* β-N₄Si₃, S_N center, charge -2, spin 1/2, on the N site with 3 Si at a mean 1.74 Å, about C1 symmetry, nucleus: S with 2 Si at 2.21 to 2.22 Å, part of the defect, 2.21 Å from the atom with the most spin: DFT-HSE06 (remark: this charge is never the stable one; the isotropic part lacks core polarization) isotropic hyperfine parameter a for ³³S 4.16 MHz, uniaxial hyperfine constant (A∥ − a)/2 of sulfur-33 14.4 MHz